First-principles data

With r2SCAN, for the best-conducting or the mean polarisation, we obtain for Ga₂Co (No. 225) (remark: above a zero of ε1 at 2.72 eV that is too damped to count) an energy ħω_pl of the lowest plasma resonance (highest-conductivity or mean polarisation) of 16.12 eV.

Calculations on NbTi₃Mg₈CO₇N₄ (No. 156) with r2SCAN, for the best-conducting or the mean polarisation yield an energy ħω_pl of the lowest plasma resonance (highest-conductivity or mean polarisation) of 1.74 eV.

Calculations on Ti₃Li₂O₆ (No. 141) with r2SCAN, for the best-conducting or the mean polarisation yield an energy ħω_pl of the lowest plasma resonance (highest-conductivity or mean polarisation) of 2.03 eV.

Calculations on Tl6Se3I (P21/m) with r2SCAN+rVV10, for the best-conducting or the mean polarisation (remark: above a zero of ε1 at 0.81 eV that is too damped to count) yield an energy ħω_pl of the lowest plasma resonance (highest-conductivity or mean polarisation) of 10.72 eV.

With r2SCAN, for the best-conducting or the mean polarisation, we obtain for Sn₆MgO₁₂ (No. 148) an energy ħω_pl of the lowest plasma resonance (highest-conductivity or mean polarisation) of 1.83 eV.

With r2SCAN, for the best-conducting or the mean polarisation, we obtain for Hf₆Sr₂BaN₉ (No. 164) an energy ħω_pl of the lowest plasma resonance (highest-conductivity or mean polarisation) of 1.88 eV.

With r2SCAN, for the best-conducting or the mean polarisation, we obtain for LiGe (P2/m) an energy ħω_pl of the lowest plasma resonance (highest-conductivity or mean polarisation) of 15.37 eV.

Calculations on SrBa₄O₄ (No. 87) with r2SCAN, for the best-conducting or the mean polarisation yield an energy ħω_pl of the lowest plasma resonance (highest-conductivity or mean polarisation) of 1.01 eV.

Calculations on Hf₁₂AlMg₃C₄N₁₂ (No. 229) with r2SCAN, for the best-conducting or the mean polarisation (remark: above a zero of ε1 at 2.10 eV that is too damped to count) yield an energy ħω_pl of the lowest plasma resonance (highest-conductivity or mean polarisation) of 20.30 eV.

With r2SCAN, for the best-conducting or the mean polarisation, we obtain for Al2WN3 (I4/mmm) an energy ħω_pl of the lowest plasma resonance (highest-conductivity or mean polarisation) of 3.07 eV.

Calculations on Th₂Te₅ (No. 63) with r2SCAN+D4, for the best-conducting or the mean polarisation (remark: above a zero of ε1 at 1.77 eV that is too damped to count) yield an energy ħω_pl of the lowest plasma resonance (highest-conductivity or mean polarisation) of 15.99 eV.

Calculations on NbCaO₃ (No. 62) with r2SCAN, for the best-conducting or the mean polarisation yield an energy ħω_pl of the lowest plasma resonance (highest-conductivity or mean polarisation) of 2.08 eV.